crystal  space group  system  functional  remark  result
TiMnGa  No. 107  -  DFT-HSE06  -  bulk modulus 168 GPa
TiSi2C3  No. 156  at 10 gigapascals  DFT-r2SCAN  -  lattice constant a 3.098 Å; lattice constant c 7.754 Å; density 3.608 g/cm³; mean distance to the nearest neighbour 1.884 Å; shortest distance from C to its first shell of neighbours 1.853 Å; longest distance from C to its first shell of neighbours 2.048 Å
HfTiGe4  No. 38  -  PET-OMat-S (machine-learned potential)  -  lowest optical phonon at the zone centre (negative if imaginary) 86.32 cm⁻¹
TaAuAl  No. 129  -  DFT-r2SCAN  -  resistivity times mean free path, ρλ (along c) 34.27 10⁻¹⁶ Ω m²
CoB  Pnma  +3% shear strain between [001] and [010]  rVV10  -  density of states within about 0.2 eV of the Fermi level 0.267 states/eV per atom; energy relative to the unstrained cell 4.477 meV/atom; shear stress 6.090 GPa
TiCrSe2  P-31m  -  BLYP  doubtful  net moment 0.55 μB per atom
Ge7Si  No. 160  -  PET-OMat-S (machine-learned potential)  without LO-TO splitting  top optical phonon 377 cm⁻¹
Fr5CuO2Po  No. 123  +1% axial strain in the [110] direction  DFT-PBEsol  -  energy relative to the unstrained cell 0.212 meV/atom; uniaxial stress, positive in tension 0.182 GPa